Al2Te5 (space group I4/m) by r²SCAN+rVV10 => Al phonon band center 271 cm^-1, Te phonon band center 98 cm^-1
Zn3P2S8 (space group P-4n2) by DFT (r2SCAN) => Zn phonon band center 141 cm^-1, P phonon band center 407 cm^-1, S phonon band center 261 cm^-1
CuCoCrO4 (space group P4122) by r²SCAN+U => arithmetic mean of the phonon frequencies 405 cm^-1, θD (from mean phonon frequency) 778 K, maximum phonon gap 0 cm^-1, ZPE 75.4 meV/atom, specific heat capacity at constant volume cV (T = 298 K) 0.526 J/(g K)
ErAgPb (space group P-62m) by DFT (r2SCAN) => arithmetic mean of the phonon frequencies 89 cm^-1, θD (from mean phonon frequency) 170 K, maximum phonon gap 0 cm^-1, ZPE 16.5 meV/atom, specific heat capacity at constant volume cV (T = 298 K) 0.152 J/(g K)
double perovskite Ca2ScNbO6 by DFT (r2SCAN) => Ca phonon band center 206 cm^-1, Sc phonon band center 290 cm^-1, Nb phonon band center 251 cm^-1, O phonon band center 407 cm^-1
Tl6SBr4 (space group P4/mnc) by r²SCAN+rVV10 => Tl phonon band center 46 cm^-1, S phonon band center 181 cm^-1, Br phonon band center 75 cm^-1
CdSnSbP (space group I212121) by r²SCAN+rVV10 => arithmetic mean of the phonon frequencies 153 cm^-1, θD (from mean phonon frequency) 293 K, maximum phonon gap 43 cm^-1, ZPE 28.4 meV/atom, specific heat capacity at constant volume cV (T = 298 K) 0.245 J/(g K)
CaCrP2O7 (space group P-1) by r²SCAN+U => Ca phonon band center 208 cm^-1, Cr phonon band center 221 cm^-1, P phonon band center 644 cm^-1, O phonon band center 519 cm^-1
SrCu (space group P63/mmc) by r²SCAN+rVV10 => Sr phonon band center 93 cm^-1, Cu phonon band center 126 cm^-1
FeNbTe3 (space group P21/m) by r²SCAN+rVV10 => arithmetic mean of the phonon frequencies 139 cm^-1, θD (from mean phonon frequency) 266 K, maximum phonon gap 15 cm^-1, ZPE 25.8 meV/atom, specific heat capacity at constant volume cV (T = 298 K) 0.225 J/(g K)
Co2FeGeO6 (space group R3) by r²SCAN+U => Co phonon band center 280 cm^-1, Fe phonon band center 246 cm^-1, Ge phonon band center 276 cm^-1, O phonon band center 490 cm^-1
Sr2ZnAsP (space group Cmc21) by r²SCAN+rVV10 => Sr phonon band center 121 cm^-1, Zn phonon band center 124 cm^-1, As phonon band center 142 cm^-1, P phonon band center 236 cm^-1
LaZnAsSe (space group R-3m) by r²SCAN+rVV10 => La phonon band center 109 cm^-1, Zn phonon band center 121 cm^-1, As phonon band center 148 cm^-1, Se phonon band center 132 cm^-1
BaMn2P2 (space group I4/mmm) by DFT (r2SCAN) => Ba phonon band center 75 cm^-1, Mn phonon band center 183 cm^-1, P phonon band center 248 cm^-1
CaSnI4 (space group C2/m) by r²SCAN+rVV10 => Ca phonon band center 162 cm^-1, Sn phonon band center 80 cm^-1, I phonon band center 70 cm^-1
PtSe (space group P42/mmc) by DFT (r2SCAN) => Pt phonon band center 121 cm^-1, Se phonon band center 219 cm^-1